According to HISS, tetragonal ZrNbTi₂Ge₂ (I4mm) (remark: doubtful: this method may have relaxed the cell to another structure than the given one) has an energy of mixing from NbTiGe and ZrTiGe in the I4/mmm structure of 0.902 meV/atom.
According to OFR2, orthorhombic Zr₃NbTi₄Ge₄ (Amm2) (remark: doubtful: it includes the strain energy of another functional's geometry) has an energy of mixing from NbTiGe and ZrTiGe in the I4/mmm structure of -0.804 meV/atom.